Calculated properties

Within hybrid DFT (HSE06), the Vac_{O} defect in HfCa2O4 [Pbam, No. 55] (site 4g at 0.23 0.04 0) (remark: further charges may be stable) is found to have a (2+/+) charge transition level above the VBM of 3.18 eV, a (2+/+) charge transition level below the CBM of 2.29 eV, a (+/0) charge transition level above the VBM of 4.05 eV and a (+/0) charge transition level below the CBM of 1.42 eV.

Zr on Si's site next to interstitial F in α-quartz SiO2 [P3221] was studied in PBE0 (remark: Zr_Si–F_i can rearrange into a lower defect), where its (0/-) charge transition level above the VBM equals 2.33 eV.

The Se_{S} defect in BS2 [P21/c, No. 14] (site 4e at 0.39 0.74 0.78) was studied in r2SCAN+rVV10 with HSE06 band edges, where its (0/-) charge transition level above the VBM equals 3.14 eV and its (0/-) charge transition level below the CBM equals 0.13 eV.

Zn on Se's site in MgZnSe2 [I-42d] was studied in DD-RSH-CAM (remark: further charges may be stable), where its (0/-) charge transition level above the VBM equals 3.46 eV and its (0/-) charge transition level below the CBM equals 0.37 eV.

Within r2SCAN+rVV10 with HSE06 band edges, Sc vacancy in AgScP2Se6 [P-31c] (remark: further charges may be stable) is found to have a (2-/3-) charge transition level above the VBM of 1.56 eV and a (2-/3-) charge transition level below the CBM of 0.83 eV.

The La_{Zr} defect in ordered Hf0.5Zr0.5O2 [Pc, No. 7] (an ordered alloy) was studied in PBE0 (remark: the host may rearrange around La_Zr(+1)), where its (+/0) charge transition level above the VBM equals 0.91 eV.

Within PBE0, Ca on Hf's site next to interstitial F in monoclinic HfO2 [P21/c] (remark: Ca_Hf–F_i(-1) can rearrange into a lower defect; the host may rearrange around Ca_Hf–F_i(-1); Ca_Hf–F_i can rearrange into a lower defect) is found to have a (-/3-) charge transition level above the VBM of 2.51 eV.

Within r2SCAN+rVV10 with HSE06 band edges, the Vac_{Ga} defect in ordered GaSb0.75As0.25 [P-43m, No. 215] (remark: further charges may be stable) is found to have a (-/2-) charge transition level above the VBM of 0.21 eV and a (-/2-) charge transition level below the CBM of 0.26 eV.

Within DD-RSH-CAM, the Al_{Zn} defect in stannite InZn2CuS4 is found to have a (+/0) charge transition level above the VBM of 2.68 eV and a (+/0) charge transition level below the CBM of 0.03 eV.

Within DD-RSH-CAM, the Rh_{Ag} defect in delafossite RhAgO2 is found to have a (+/0) charge transition level above the VBM of 0.50 eV, a (+/0) charge transition level below the CBM of 1.92 eV, a (0/-) charge transition level above the VBM of 1.93 eV, a (0/-) charge transition level below the CBM of 0.49 eV, a (-/2-) charge transition level above the VBM of 2.39 eV and a (-/2-) charge transition level below the CBM of 0.03 eV.

Al on Si's site next to B on Si's site in Si2N2O [Cmc21] was studied in PBE0, where its (+/0) charge transition level above the VBM equals 0.45 eV, its (0/-) charge transition level above the VBM equals 1.34 eV and its (-/2-) charge transition level above the VBM equals 2.52 eV.

Within PBE0, S_{O}-Mg_{Ga} in β-Ga2O3 is found to have a (3+/+) charge transition level above the VBM of 2.12 eV and a (+/-) charge transition level above the VBM of 2.43 eV.